{"compound": "CsNaSi2O5", "space_group": "Pna21", "method": "r²SCAN + SOC", "valence spin splitting [meV]": 0.00, "conduction spin splitting [meV]": 0.00}
{"compound": "MgWRh2", "space_group": "P4/mmm", "method": "r2SCAN", "field gradient Vzz (Rh) [×10²¹ V/m²]": 5.20, "field gradient's asymmetry (Rh)": 0.00}
{"compound": "V3WFe2", "space_group": "P4/mmm", "method": "r2SCAN", "field gradient Vzz (W) [×10²¹ V/m²]": 16.0, "field gradient's asymmetry (W)": 0.00, "field gradient Vzz (Fe) [×10²¹ V/m²]": -1.69, "field gradient's asymmetry (Fe)": 0.00}
{"compound": "Ba2Mg12Si7", "space_group": "P-6", "method": "r2SCAN", "bulk over shear modulus": 1.34, "longitudinal sound speed [km/s]": 6.26, "transverse sound speed [km/s]": 3.83, "mean sound speed [km/s]": 4.23, "Debye temperature [K]": 450, "minimum lattice thermal conductivity [W/(m K)]": 0.99}
{"compound": "Tl6CoCl8", "space_group": "R-3m", "method": "r²SCAN+U+rVV10", "mean Bader basin volume (Tl) [Å³]": 32.1, "mean Bader basin volume (Co) [Å³]": 11.0, "mean Bader basin volume (Cl) [Å³]": 30.4}
{"compound": "Y2Ru2In3", "space_group": "C2/m", "method": "r2SCAN", "unscreened plasma energy of free electrons [eV]": 3.36, "least unscreened plasma energy over polarisations [eV]": 2.91, "lowest plasmon [eV]": 13.05, "sunlight absorbed by an opaque piece [%]": 44, "daylight through a 10 nm film [%]": 27, "width of hyperbolic range [eV]": 0.00}
{"compound": "BaSr2MnO5", "space_group": "I4/mcm", "method": "HSE06", "calculated band gap [eV]": 2.71}
{"compound": "RhO(PO4)", "space_group": "C2/c", "method": "r2SCAN", "formation energy [eV/atom]": -1.42}
{"compound": "ZrMnPd14", "space_group": "P4/mmm", "method": "r2SCAN", "magnetic moment [μB/atom]": 0.35}
{"compound": "TlBa2PaO6", "space_group": "C2/m", "method": "r2SCAN", "energy above hull [meV/atom]": 0.0, "cohesive energy [eV/atom]": 5.83, "density [g/cm³]": 8.04, "formation energy with spin-orbit coupling [eV/atom]": -2.869}
{"compound": "Fr2Cr3Se6", "space_group": "C2/m", "method": "r²SCAN+rVV10", "states at the Fermi level [per eV per atom]": 0.32}
{"compound": "Y2MgFe2", "space_group": "P4/mbm", "method": "r2SCAN", "resistivity times mean free path along worst axis [×10⁻¹⁶ Ω m²]": 25.8, "spin polarisation of current [%]": 61}